According to DFT-r2SCAN, SiC (polytype 3C, space group F-43m, dopant In, C-site dopant occupancy 3.7%, concentration 1.8×10²¹ cm⁻³) (without spin-orbit coupling, periodic arrangement of neutral dopant atoms, undoped bulk r2SCAN cell dimensions) (remark: not checked against measurements) has a calculated average position of the spin-minority impurity-derived gap band with respect to the valence band top of 1.37 eV, a calculated minority-spin in-gap impurity band minimum (energy above the VBM) of 0.94 eV, a calculated upper limit of the minority-spin band of impurity gap states above the valence-band maximum (VBM) of 2.39 eV, a degree of filling of the minority-spin dopant band in the forbidden gap of 95 %, a fraction of the minority-spin in-gap impurity band localized on In of 34 % and a projection of the spin-down (minority) in-gap impurity band onto the atoms adjacent to In of 29 %.

According to TASK on r2SCAN geometries, cubic BN (F-43m) with C on 1.56% of the N sites (1.3×10²¹ cm⁻³) (periodic array of neutral dopants, at the undoped r2SCAN lattice, site symmetry 3m, no spin-orbit coupling) (remark: not checked against measurements; another form is close in energy, and other methods may prefer it) has a calculated average position of the spin-minority impurity-derived gap band with respect to the valence band top of 0.56 eV, a calculated minority-spin in-gap impurity band minimum (energy above the VBM) of 0.25 eV, a calculated upper limit of the minority-spin band of impurity gap states above the valence-band maximum (VBM) of 0.81 eV, a degree of filling of the minority-spin dopant band in the forbidden gap of 0.0 %, a fraction of the minority-spin in-gap impurity band localized on C of 25 % and a projection of the spin-down (minority) in-gap impurity band onto the atoms adjacent to C of 18 %.

At the DFT-r2SCAN level, MgZnO2 (Pmc21) with W on 6.25% of the Zn sites (1.3×10²¹ cm⁻³) (ordered alloy, periodic array of neutral dopants, at the undoped r2SCAN lattice, site symmetry 1, no spin-orbit coupling) (remark: not checked against measurements; another form is close in energy, and other methods may prefer it) shows a calculated average position of the spin-minority impurity-derived gap band with respect to the valence band top of 2.20 eV, a calculated minority-spin in-gap impurity band minimum (energy above the VBM) of 1.92 eV, a calculated upper limit of the minority-spin band of impurity gap states above the valence-band maximum (VBM) of 2.27 eV, a degree of filling of the minority-spin dopant band in the forbidden gap of 100 %, a fraction of the minority-spin in-gap impurity band localized on W of 24 % and a projection of the spin-down (minority) in-gap impurity band onto the atoms adjacent to W of 16 %.